Simulation summary

At the r2SCAN meta-GGA level, TaTi4Hf (space group C2/m) shows a Ti–Ti nearest-neighbor distance of 2.75 angstrom, a first-neighbor distance r(Ti–Ta) of 2.81 angstrom and a first-neighbor distance r(Hf–Ti) of 2.96 angstrom.
According to r2SCAN meta-GGA, Mg2MnIn3S8 (space group C2/m) has a Mn local moment of 3.78 μ_B.
At the r2SCAN meta-GGA level, YNiZn11 (space group C2/m) shows an ε2 at 3 eV excluding the intraband (Drude) term of 19 and an ε2 at 5 eV excluding the intraband (Drude) term of 6.2.
At the r2SCAN meta-GGA level, Pd2Sr3BaO4F4 (space group P4mm) shows a magnetization M of 0.01 Bohr magnetons per atom.
According to r²SCAN + SOC, AlCd2AgSe4 (space group I-42m) has a valence-band ΔSO of 0.25 eV, a magnitude of the valence-band spin splitting of 37 meV, a valence-band spin-splitting strength αv of 0.32 eV Å and a conduction band spin-splitting energy of 0.00 meV.
At the r2SCAN meta-GGA level, CaTa4Se8 (space group R-3m) shows a first-neighbor distance r(Ta–Se) of 2.59 angstrom and a first-neighbor distance r(Ca–Se) of 2.87 angstrom.
According to r2SCAN meta-GGA, tetragonal WSi2 (space group I4/mmm) has an avg. Bader vol. (W) of 15.2 Å3 and an avg. Bader vol. (Si) of 12.5 Å3.
At the r²SCAN+U level, Np3Rb4O10 (space group I4/mmm) shows a total ms (with SOC) of 4.72 μB per formula unit.